{"compound": "Ba3Si2B6O16", "space_group": "No. 2", "method": "DD-r²SCANH with spin-orbit coupling", "difference between the lowest direct and fundamental band gaps (E_dir − E_g) in DD-r2SCANH [eV]": 0.09}
{"compound": "LuInGa2O6", "space_group": "No. 164", "method": "DD-r²SCANH with spin-orbit coupling", "difference between the lowest direct and fundamental band gaps (E_dir − E_g) in DD-r2SCANH [eV]": 0.22}
{"compound": "PbCuO2Br", "space_group": "Cmcm", "method": "DD-r²SCANH with spin-orbit coupling", "difference between the lowest direct and fundamental band gaps (E_dir − E_g) in DD-r2SCANH [eV]": 0.18}
{"compound": "indium niobate", "space_group": "No. 13", "method": "DD-r²SCANH with spin-orbit coupling", "difference between the lowest direct and fundamental band gaps (E_dir − E_g) in DD-r2SCANH [eV]": 0.13}